First-principles data

Calculations on triclinic Ag<sub>2</sub>WO<sub>4</sub> (P-1, No. 2) with r²SCAN yield a r2SCAN high-frequency relative permittivity of 5.09.
Calculations on rhombohedral Sr<sub>4</sub>Ti<sub>3</sub>Nb<sub>2</sub>O<sub>15</sub>(01-12) (R-3m, No. 166) with r²SCAN yield a surface energy of 1.08 J/m^2.
Calculations on Y2GeO5 (C2/c) with r²SCAN yield a D<sub>calc</sub> of 4.86 g cm⁻³, an energy above the convex hull of competing phases of -2 meV per atom and an E<sub>coh</sub> of 6.47 eV atom⁻¹. When Y2GeO5 (phase not stated) is measured, the density is 4.83 g/cm³.
With r²SCAN+rVV10, we obtain for V<sub>Mn</sub><sup>0</sup> in orthorhombic Mg<sub>3</sub>MnTe<sub>4</sub> (Pmn2<sub>1</sub>, No. 31) (Mn-rich growth conditions) a formation enthalpy of 3.41 eV.
With r²SCAN, we obtain for tetragonal ordered MgSe<sub>0.5</sub>S<sub>0.5</sub> (P-4m2, No. 115) a volume per atom of 24.4 Å3/atom.
With r²SCAN+rVV10, we obtain for Tl6WO12 (R-3) a crystal elongation from the Wulff construction of 1, a Wulff shape flatness of 1.34, a proportion of the equilibrium particle surface occupied by the dominant facet type of 23 %, an area-averaged γ of the equilibrium crystal shape (ECS) of 0.927 J/m^2, a 5 nm particle formation energy of -1.071 eV atom⁻¹ and a sphericity Ψ of the equilibrium particle shape of 0.94.
Calculations on orthorhombic LiCdVO<sub>4</sub> (Cmcm, No. 63) with HSE06 yield a calculated E<sub>gap</sub> of 4.46 eV.
With HSE06, we obtain for cubic Ca<sub>6</sub>RuO<sub>8</sub> (Fm-3m, No. 225) a calculated min. direct gap of 2.15 eV.